Computed values

PBEsol gives half-Heusler SnAuSc (+1.5% uniaxial strain along [001]) a lowest zone-centre optic mode frequency (negative when imaginary) of 158.9 cm-1. SevenNet-0 (machine-learned potential) predicts that SrAl2PbO6 (space group R32) has a lowest zone-centre optic mode frequency (negative when imaginary) of -131.0 cm-1. PET-OMat-S (machine-learned potential) predicts that NaBiS2 (space group R-3m) has a lowest zone-centre optic mode frequency (negative when imaginary) of 84.01 cm-1. MACE-MPA-0+D3(BJ) (machine-learned potential) predicts that the beryllium cadmium zinc selenide Be3Cd2Zn2Se7 (space group R3m) has a lowest zone-centre optic mode frequency (negative when imaginary) of 23.28 cm-1. r2SCAN predicts that ordered In0.5Ga0.5As (space group P3m1) has a lowest zone-centre optic mode frequency (negative when imaginary) of 50.37 cm-1. LDA gives the calcium cadmium mercury sulfide CaCdHg6S8 (space group P-42m) a lowest zone-centre optic mode frequency (negative when imaginary) of 20.00 cm-1. PBE gives beta-CuCl a lowest zone-centre optic mode frequency (negative when imaginary) of 35.15 cm-1. GFN1-xTB (tight binding) gives CuPt-ordered GaAlAs2 (space group R3m) (-1.5% uniaxial strain along [0001]) a lowest zone-centre optic mode frequency (negative when imaginary) of 41.85 cm-1. PBE predicts that FeSi-type OsSi (space group P213) has a lowest zone-centre optic mode frequency (negative when imaginary) of 121.3 cm-1. PBE predicts that the lithium oxide Li2O (space group Fm-3m) has a lowest zone-centre optic mode frequency (negative when imaginary) of 421.4 cm-1. PBE predicts that the cadmium sulfide CdS (space group P6_3mc) (at 1.5 GPa) has a lowest zone-centre optic mode frequency (negative when imaginary) of 32.94 cm-1. Stillinger-Weber (force field) predicts that CdZn4S5 (space group R3m) has a lowest zone-centre optic mode frequency (negative when imaginary) of 46.80 cm-1. PBEsol predicts that B2NP (space group P3m1) has a lowest zone-centre optic mode frequency (negative when imaginary) of 266.6 cm-1. PBE gives chalcopyrite AgAlSe2 (space group I-42d) (at 3 GPa) a lowest zone-centre optic mode frequency (negative when imaginary) of 15.58 cm-1. PBEsol predicts that the titanium nickel silicide TiNiSi2 (space group P4/mmm) (-0.75% biaxial strain in the (010) plane) has a lowest zone-centre optic mode frequency (negative when imaginary) of 77.15 cm-1. PET-OMat-S (machine-learned potential) gives Pt3CoAl4 intermetallic (space group R3) a lowest zone-centre optic mode frequency (negative when imaginary) of 92.58 cm-1. MACE-MPA-0 (machine-learned potential) gives the gold chromium manganese oxide AuCr2MnO4 (space group C2/m) a lowest zone-centre optic mode frequency (negative when imaginary) of 48.54 cm-1. PET-OMat-S (machine-learned potential) predicts that the cobalt palladium nickel germanide Co2PdNiGe4 (space group Pm) has a lowest zone-centre optic mode frequency (negative when imaginary) of 93.40 cm-1. MACE-MPA-0 (machine-learned potential) gives WSiGe (space group P3212) (-1.5% uniaxial strain along [0001]) a lowest zone-centre optic mode frequency (negative when imaginary) of 104.9 cm-1. PBEsol predicts that Y2ScInN4 (space group P2/m) (-0.8% biaxial strain in the (001) plane) has a lowest zone-centre optic mode frequency (negative when imaginary) of 105.0 cm-1. PET-MAD-S 1.6 (machine-learned potential) gives the cesium gold oxide CsAu3O2 (space group P-3m1) (remark: doubtful: it relaxed to a cell whose proportions differ from the given one's by over 8%) a lowest zone-centre optic mode frequency (negative when imaginary) of 31.96 cm-1. PET-OMat-S (machine-learned potential) predicts that HgZn2In intermetallic (space group F-43m) has a lowest zone-centre optic mode frequency (negative when imaginary) of 56.03 cm-1. PBE predicts that NaLuSe2 (space group R-3m) (on the lattice of NaLuS2) has a lowest zone-centre optic mode frequency (negative when imaginary) of 125.0 cm-1. PBE predicts that the lithium indium oxide LiInO2 (space group R-3m) has a lowest zone-centre optic mode frequency (negative when imaginary) of 59.69 cm-1.